Task: estimate the TASK result for the oxygen interstitial (O_i) in the vicinity of the SiO2–4H-SiC(11-20) interface (depth 7.4 Å in 4H-SiC (interface 2), coordination 1C+1Si for q = 0, 4Si for q = -2) (remark: one site in one model; the same calculation in HSE06 missed its lab check).
Answer: E_t − E_v (0/-2), 4H-SiC 2.22 eV